Calculated properties

Crystal  Space group  Case  Method  Result
SnCsSb  P6_3mc  -  optPBE-vdW  lowest ω_opt(Γ) (< 0 if imaginary) 33.08 cm-1
Cd2Hg2S2TeSe  P4/mmm  -  HSE06  E_f -0.23 eV per atom
Sc3CuPd  P2/m  -  r2SCAN  E_f -0.40 eV per atom
CuIrBa2O6  Fm-3m  -  PET-OMat-S (machine-learned potential)  mean atomic volume 13.7 Å^3/atom
Ag3Sr  R-3m  -  HSE06  density of states within about 0.2 eV of the Fermi energy 0.317 states/eV per atom; Fermi-surface average of vF 9.902 10⁵ m/s
PdAgF4  C2/m  -  PBEsol  density of states within about 0.2 eV of the Fermi energy 0.435 states/eV per atom; G_VRH 12.65 GPa; polycrystalline Young's modulus (Hill) 35.73 GPa; Poisson's ratio (Voigt–Reuss–Hill average) 0.413; longitudinal sound speed in the polycrystalline material 3.912 km/s; S-wave velocity of the polycrystalline material 1.508 km/s
AlCr2ScO6  R3  -  PBEsol  lowest ω_opt(Γ) (< 0 if imaginary) 228.3 cm-1
Cr3Hf2Si  P6_3/mmc  -  r2SCAN  E_f -0.21 eV per atom
BiAg  Cmcm  in the AgSn lattice  r2SCAN  density of states within about 0.2 eV of the Fermi energy 0.373 states/eV per atom; Fermi-surface average of vF 10.78 10⁵ m/s
Fe2Ca3O5F2  I4/mmm  -  PBEsol  magnetic moment 0.55 μB/atom
SrMgAg5  I-4m2  +1% biaxial strain in the (001) plane  r2SCAN  density of states within about 0.2 eV of the Fermi energy 0.363 states/eV per atom; E_strained − E_unstrained 1.575 meV/atom; mean in-plane stress σ∥ (positive = tensile) 1.231 GPa
Zr3LiC2  P6_3/mmc  -  r2SCAN  mass density 4.856 g cm⁻³; average nearest-neighbour interatomic distance 2.451 Å; lattice parameter along the a axis 3.334 Å; c 21.64 Å; avg. NN distance at the Li site (12 neighbors) 3.379 Å
MnFeSi2  P21  -  PBEsol  density of states within about 0.2 eV of the Fermi energy 0.762 states/eV per atom; spin polarization near the Fermi level -32.20 %; largest local spin magnetic moment μ_spin 0.632 μB
Cu3SbTe4  C2/m  -  PET-MAD-S 1.6 (machine-learned potential)  E_f 0.01 eV per atom
Rb2I3BrF2  I4mm  -  HISS  calculated band gap 2.71 eV
C10H10F2CdN6O2  P-1  -  r2SCAN+D3(BJ)  calculated direct gap Eg,dir 3.040 eV
Co4HfSc3  Pmmm  spin-polarized, FM  GAM  density of states within about 0.4 eV of the Fermi energy 0.524 states/eV per atom; spin polarization near the Fermi level 21.10 %; largest local spin magnetic moment μ_spin 0.769 μB
C4H10N4Se2  P-1  at 4 GPa  PET-MAD-S 1.6+D3(BJ) (machine-learned potential)  mean atomic volume 8.6 Å^3/atom
Zn4PbS3Se2  R3m  -  HSE06  mass density 5.051 g cm⁻³; average nearest-neighbour interatomic distance 2.440 Å; lattice parameter along the a axis 3.974 Å; c 52.13 Å; avg. NN distance at the Pb site (4 neighbors) 2.827 Å
InAu5  R32  -  AM05  mean atomic volume 17.9 Å^3/atom
AlZr3Te  Cmcm  -  r2SCAN  K0 81 GPa
Ga2B2N3As  P3m1  at 6 GPa  rev-vdW-DF2  calculated band gap 0.00 eV
AlNaSSe  R3m  -  PBEsol  calculated direct gap Eg,dir 2.361 eV
Sn2STe  P4/mmm  -  LDA  E − E(Amm2) 21.81 meV/atom